Simulation summary

With MACE-MPA-0 (machine-learned potential), we obtain for Y4AlN5 [C2/m] an energy of formation of -1.47 eV/atom. With PBEsol, we obtain for Cd5S2Se2Te [I-4m2] an energy of formation of -0.53 eV/atom. Calculations on ScGa2AlO6 [R3] with LDA (remark: doubtful: it includes the strain energy of another functional's geometry) yield an energy of formation of -2.92 eV/atom. Calculations on Pt4GeSi3 [Pm] with PBE (remark: doubtful: it includes the strain energy of another functional's geometry) yield an energy of formation of -0.60 eV/atom. With rev-vdW-DF2, we obtain for AlBPSb [R3m] an energy of formation of 0.03 eV/atom. With PBE, we obtain for CsCu3HfSe4 [P-43m] (remark: doubtful: it includes the strain energy of another functional's geometry) an energy of formation of -0.54 eV/atom. With rSCAN, we obtain for TaPt2Se4Te2 [C2/m] (remark: doubtful: it includes the strain energy of another functional's geometry) an energy of formation of -0.38 eV/atom. With r²SCAN, we obtain for InAlSe3 [R-3] an energy of formation of -0.78 eV/atom.